First-principles data

compound & system & method & remark & solute binding energy at the most stable site relative to a substitutional site in bulk CuAl$_{2}$, negative if bound [eV] \\
\hline
Mn substituting for Al at the (211) twin boundary in θ-CuAl2 & one solute atom per 0.74 nm² & r2SCAN meta-GGA & not checked against measurements & -0.42 \\